DFT results

According to r2SCAN ΔSCF on r2SCAN+rVV10 geometries, a Cl atom (bonded to Si, and to Ge of the surface) of intact adsorbed Si2Cl6 on clean (100) surface of germanium with p(2×2) ordering of buckled dimers (adsorbate coverage of 0.78 per nm²) (remark: not checked against measurements; at best metastable, as a reacted form is lower) has a Cl 2p3/2 binding energy minus that of Cl bonded to Si in gaseous Si<sub>2</sub>Cl<sub>6</sub> of -2.02 eV, a Cl 2p3/2 binding-energy shift excluding final-state relaxation, relative to Cl bound to Si in gaseous Si<sub>2</sub>Cl<sub>6</sub> of 0.33 eV and a final-state relaxation contribution to the Cl 2p3/2 chemical shift from chlorine bonded to silicon in the free Si<sub>2</sub>Cl<sub>6</sub> molecule of -2.35 eV. At the DD-RSH-CAM level, Fe incorporated on the Mo sublattice (Fe<sub>Mo</sub>) in 2H-molybdenum(IV) telluride (#194) (remark: this charge state isn't settled) shows a minimum Fe–Te interatomic distance in charge state +1 of 2.69 angstrom, a displacement of Fe from the lattice site in charge state +1 of 0.13 angstrom, a minimum Fe–Te interatomic distance in charge state 0 of 2.72 angstrom, a displacement of Fe from the lattice site in charge state 0 of 0.12 angstrom, a minimum Fe–Te interatomic distance in charge state -1 of 2.70 angstrom and a displacement of Fe from the lattice site in charge state -1 of 0.08 angstrom. At the harmonic transition-state theory on optB88-vdW//rev-vdW-DF2 level, Rh(Me-amd)(CO)<sub>2</sub>* → Rh(CH<sub>3</sub>NC(CH<sub>3</sub>)NCH<sub>2</sub>)(CO)<sub>2</sub>* + H* on Rh(111) with 23.5 B nm⁻² preadsorbed (1.57 nm² cell, Me-amd: N,N'-dimethylacetamidinate) (remark: the same calculation in rev-vdW-DF2 missed its lab check on clean surfaces' barriers; the surface itself rearranges; the layer rearranges into a lower form than its reference; an adsorbed state may be short-lived; the layer has a lower arrangement that the search missed; the search may have missed a lower arrangement of the layer) shows a log10 of the reverse rate constant in s⁻¹ at 300 °C, per site at unit coverages of -4.1. At the r2SCAN+rVV10 level, a C atom (in C11H19O2; bonded to 3 H and C; one of 6 alike) of reacted 2,2,6,6-tetramethyl-3,5-heptanedione (enol) (split into C11H19O2 (on Zr) and H (on O)) on ZrO<sub>2</sub>(-111) (monoclinic, hydroxylated, bridging OH at 4.5 nm⁻²) (adsorbate coverage of 0.56 per nm²) (remark: other products may be lower) shows a d_C-H of 1.09 angstrom, a C-C bond distance of 1.53 angstrom and a height relative to the topmost heavy atom of the surface before adsorption of 2.3 angstrom. According to r2SCAN ΔSCF on r2SCAN+rVV10 geometries, a C atom (bonded to 2 H, N and C) of intact adsorbed HNEtMe on amorphous HfO<sub>2</sub> bearing 6.7 OH groups per square nanometer (adsorbate coverage of 0.84 per nm²) (remark: not checked against measurements; one small patch, and a learned potential made the glass) has a core-level C 1s binding-energy shift (relative to C bonded to 2 H, N and C in gaseous HNEtMe) of -0.65 eV, an initial-state part of the C 1s shift (relative to C bonded to 2 H, N and C in gaseous HNEtMe) of 0.55 eV and a final-state (screening) part of the C 1s shift (relative to C bonded to 2 H, N and C in gaseous HNEtMe) of -1.20 eV. According to ωB97M-V//ωB97X-D3(BJ), the gas-phase dissociative ionization e⁻ + Mn(OH)(hfac) → Mn(hfac) + OH⁺ + 2 e⁻ (hfac: hexafluoroacetylacetonato) (remark: not checked against measurements) has an E<sub>th</sub> (thermochemical, 0 K) of 17.36 eV. At the LAK on r2SCAN geometries level, P-4m2 GaAlAs<sub>2</sub> doped with 1.4×10²¹ cm⁻³ Si (6.25% of the As sites) (ordered-alloy model without spin-orbit coupling, periodic arrangement of neutral dopant atoms, undoped bulk r2SCAN cell dimensions) (remark: the same calculation in HSE06 missed its lab check) shows a computed Δ(E<sub>C</sub> − E<sub>V</sub>) of the pristine host with the same density p of jellium-compensated holes of 0.018 eV, a shift of the absorption edge to higher energy in the dopant-free host with the same number of holes in jellium of 0.340 eV, a m*<sub>opt</sub> (undoped host + jellium, same hole concentration) of 0.529 m0 and an unscreened plasmon energy of the undoped host at matched hole density in a homogeneous neutralizing background of 1.89 eV. According to HSE06 ΔSCF on r2SCAN+rVV10 geometries, a surface Ti atom (bonded to 5 O, and to S of the adsorbate; 0.7 Å below the adsorbate-free surface's top heavy atom) beside intact adsorbed H2S on bare TiO<sub>2</sub> anatase (101) surface (adsorbate coverage of 0.86 per nm²) (remark: its lab check passed, but had no case like this; its calibration, in a metal, may not carry over; less sure for a transition metal in a compound) has a Ti 2p3/2 binding energy (referenced to the vacuum level of the adsorbate-free surface, calibrated to one measured line) of 463.57 eV. At the r2SCAN ΔSCF on r2SCAN+rVV10 geometries level, a Ti atom (in C9H21O3Ti; bonded to 3 O, and to 3 O of the surface) of the adsorbed product of the step O-H* + Ti(OiPr)4 → O-Ti(OiPr)3* + iPrOH on amorphous Ta<sub>2</sub>O<sub>5</sub> bearing 4.7 OH groups per square nanometer (adsorbate coverage of 0.79 per nm²) (remark: its lab check passed, but had no case like this; one small patch, and a learned potential made the glass; the surface is metastable, as it has a lower form; its calibration, in a metal, may not carry over; the product may have lower forms; less sure for a transition metal in a compound) shows a Ti 2p3/2 binding energy (referenced to the vacuum level of the adsorbate-free surface, calibrated to one measured line) of 462.38 eV. According to RPBE, Al(111)-supported Bi4 cluster (lowest-lying isomer found, unreacted with the support) (remark: the same calculation in r2SCAN+rVV10 missed its lab check) has a binding energy per atom relative to isolated adatoms (positive = bound) of -0.17 eV, an adatom detachment energy (one atom, final state an isolated adatom) of -0.25 eV, a binding energy per atom relative to free atoms (positive = bound) of 2.36 eV and a fragmentation energy into adsorbed clusters of 2 and 2 atoms of -0.20 eV. According to r2SCAN ΔSCF on HSE06 geometries, an O atom (bonded to 1 Al at 1.76 Å, 1 Ga at 1.81 Å and 1 Zn at 2.04 Å; 4.7 Å from the defect's centre; 0.1 Å into the amorphous InGaZnO4 from the interface) at an O vacancy (charge 0; 0.2 Å into the amorphous InGaZnO4 from the interface) in a stack of amorphous Al2O3 on amorphous InGaZnO4 (remark: atoms' shifts narrowly missed their lab check; one small model of the interface) has an O 1s chemical shift relative to the same atom in the absence of the defect of -0.05 eV. According to r2SCAN, an H atom (neighbours Zn at 1.68 Å (which has 3 O), Zn at 1.69 Å (3 O); nearest O at 2.70 and 2.91 Å) at an O vacancy holding two H (charge +2; as one H on metal and a hydroxyl; the missing O was bonded to 4 Zn; nearest metals Zn at 1.8 Å, Zn at 1.9 Å, Zn at 2.1 Å, Zn at 2.4 Å and Zn at 3.4 Å) in non-crystalline Ga-Zn oxide of metal composition Ga:Zn = 1:2 (remark: such values missed their lab check, which had only other elements; a learned potential made the glass) has a ²H NMR quadrupolar coupling parameter C_Q of 0.051 MHz and an asymmetry parameter η of the electric field gradient tensor of 0.71.